Simulation summary

SbC2N2F5 (Cmcm) was studied in r2SCAN+rVV10, where its ΔHf equals -1.19 eV atom⁻¹. Dion–Jacobson KCa2Nb3O10 (P2_1/m, #11) was studied in DFT-r2SCAN, where its ΔHf equals -3.06 eV atom⁻¹.